Simulation summary

At the r²SCAN on HSE06 geometries level, a complex of Al substituting for Ga and a Ga vacancy (Al_Ga–V_Ga) in GaN (charge -2, spin 1/2, about C1 symmetry, nucleus: Ga with 4 N at 1.92 to 1.96 Å, 1.92 Å from the atom with the most spin) (remark: the isotropic part lacks core polarization; in a test radical the isotropic part was over 25% off the all-electron value) shows an isotropic ⁶⁹Ga hyperfine coupling a of -103 MHz and an axial ⁶⁹Ga hyperfine coupling b (A∥ = a + 2b) of 1.10 MHz. According to r²SCAN on HSE06 geometries, a complex of interstitial H and the O self-interstitial (H_i–O_i) in ZnGaInO4 (P2/m, no. 10) (Ga and Zn ordered in rows, charge 0, spin 1/2, about C1 symmetry, nucleus: Ga with 4 O at 1.82 to 1.86 Å, 1.82 Å from the atom with the most spin) (remark: this charge is never the stable one; the isotropic part lacks core polarization; in a test radical the isotropic part was over 25% off the all-electron value) has an isotropic ⁶⁹Ga hyperfine coupling a of -69.5 MHz and an axial ⁶⁹Ga hyperfine coupling b (A∥ = a + 2b) of 2.52 MHz. According to HSE06 hybrid DFT, C substituting for O (C_O) in β-Ga2O3 (C2/m, no. 12) (charge +3, spin 1/2, on the O site with 3 Ga at a mean 1.91 Å, about C1 symmetry, nucleus: Ga with 3 O at 1.81 to 1.86 Å and 1 C at 2.01 Å, 2.01 Å from the atom with the most spin) (remark: this charge is never the stable one; the isotropic part lacks core polarization) has an isotropic ⁶⁹Ga hyperfine coupling a of 54.0 MHz and an axial ⁶⁹Ga hyperfine coupling b (A∥ = a + 2b) of 15.4 MHz. At the HSE06 hybrid DFT level, a vacancy of Ga in zinc-blende GaAs (F-43m) (charge 0, spin 3/2, about C3v symmetry, nucleus: Ga with 4 As at 2.45 to 2.47 Å, 4.63 Å from the atom with the most spin, mean of 6 alike) (remark: the isotropic part lacks core polarization) shows an isotropic ⁶⁹Ga hyperfine coupling a of -10.3 MHz and an axial ⁶⁹Ga hyperfine coupling b (A∥ = a + 2b) of 2.64 MHz. At the DD-PBE0 on HSE06 geometries level, a complex of Ga substituting for In and an In vacancy (Ga_In–V_In) in bixbyite In2O3 (charge 0, spin 1/2, on the In site with 6 O at a mean 2.19 Å and the In site with 6 O at a mean 2.19 Å, about C1 symmetry, nucleus: Ga with 5 O at 1.88 to 2.12 Å, part of the defect, 3.3 Å from the atom with the most spin) (remark: the isotropic part lacks core polarization) shows an isotropic ⁶⁹Ga hyperfine coupling a of -1.49 MHz and an axial ⁶⁹Ga hyperfine coupling b (A∥ = a + 2b) of 0.30 MHz. According to HSE06 hybrid DFT, a vacancy of P in zinc-blende GaP (F-43m) (charge -2, spin 1/2, about C2 symmetry, nucleus: Ga with 3 P at 2.41 to 2.57 Å and 1 Ga at 2.84 Å, with the most spin, mean of 2 alike) (remark: this charge is never the stable one; the isotropic part lacks core polarization) has an isotropic ⁶⁹Ga hyperfine coupling a of 1503 MHz and an axial ⁶⁹Ga hyperfine coupling b (A∥ = a + 2b) of 22.4 MHz.